DFT results

Formula  Space group  Case  Method  Remark  Net spin moment of the cell [μB]  Largest spin moment on one atom [μB]
neptunium hexaboride (NpB₆)  P4/mmm  neutral B monovacancy (site 1 of 2), supercell of 28 atoms  BEEF-vdW  doubtful  0.001  3.757
cristobalite-type PNO  I2₁2₁2₁  neutral P monovacancy, supercell of 48 atoms  DFT (r2SCAN)  -  1  0.245
potassium tantalum niobium oxide (K₄Ta₃NbO₁₂)  Im-3m  Zr replacing Ta, 1 of 6 replaced  OFR2  doubtful  0.317  0.029
In4P2AsSb  P-4m2  Si substituting for Sb, 1 in 4  hybrid DFT (HSE06)  doubtful  1  0.156